Simulation summary

Task: estimate the r2SCAN result for Th3Pt (Cmcm).
Answer: hyperbolic bandwidth 0.00 eV and mean imaginary part of the interband dielectric function from 800 to 2500 nm 77

Task: estimate the r2SCAN result for Sr2Au2Zn3 (C2/m).
Answer: hyperbolic bandwidth 0.00 eV and mean imaginary part of the interband dielectric function from 800 to 2500 nm 39

Task: estimate the r2SCAN result for Y2MnPdC (P4/mmm).
Answer: hyperbolic bandwidth 0.00 eV and mean imaginary part of the interband dielectric function from 800 to 2500 nm 26

Task: estimate the r2SCAN result for Zr5Co2Au2 (Cmce).
Answer: hyperbolic bandwidth 0.00 eV and mean imaginary part of the interband dielectric function from 800 to 2500 nm 47

Q: What does r2SCAN give for Zr3Pd2CuZn3 (P-62m)?
A: The hyperbolic bandwidth is 0.00 eV and the mean imaginary part of the interband dielectric function from 800 to 2500 nm is 37.

Task: estimate the r2SCAN result for Y5PdAl4 (P4/mmm).
Answer: hyperbolic bandwidth 0.00 eV and mean imaginary part of the interband dielectric function from 800 to 2500 nm 30

Task: estimate the r2SCAN result for Ca3Ag4Al2 (C2/m).
Answer: hyperbolic bandwidth 0.00 eV and mean imaginary part of the interband dielectric function from 800 to 2500 nm 42

Task: estimate the r2SCAN result for La2Ni4GaAl (P-3m1).
Answer: hyperbolic bandwidth 0.00 eV and mean imaginary part of the interband dielectric function from 800 to 2500 nm 27

Q: What does r2SCAN give for Ti2P (P-62m)?
A: The hyperbolic bandwidth is 0.00 eV and the mean imaginary part of the interband dielectric function from 800 to 2500 nm is 42.

Q: What does r2SCAN give for CuSn2 (Pnma)?
A: The hyperbolic bandwidth is 0.00 eV and the mean imaginary part of the interband dielectric function from 800 to 2500 nm is 85.

Q: What does r2SCAN give for Y3Zn9Ge2 (Immm)?
A: The hyperbolic bandwidth is 0.00 eV and the mean imaginary part of the interband dielectric function from 800 to 2500 nm is 43.

Task: estimate the r2SCAN result for Ca2Pt5Cu2In (P4/mbm).
Answer: hyperbolic bandwidth 0.00 eV and mean imaginary part of the interband dielectric function from 800 to 2500 nm 42